Formula, Case, Functional, Remark, "log10 of the net rate per site in s⁻¹ at 250 °C, ignoring competing reactions", "log10 of the net rate per site in s⁻¹ at 400 °C, ignoring competing reactions", "log10 of the net rate per site in s⁻¹ at 550 °C, ignoring competing reactions"
amorphous SiO₂ with 4.1×10¹⁴ OH/cm², "reaction [C2H2N3]* + MoO2Cl2 → Cl* + [C2H2N3]MoO2Cl at a full inhibitor layer of 1,2,4-triazole (bound by triazole + OH* → C2H2N3* + H2O; 3.4 per nm²), 1.45 nm² cell, gas at 10 Pa", transition-state theory on HSE06-D3(BJ)//r²SCAN+rVV10, "not checked against measurements; from a constrained structure, not a true saddle; one patch of a glass that a learned potential made; the slab has a lower form; with estimated vibrations", -7.5, -5.9, -4.8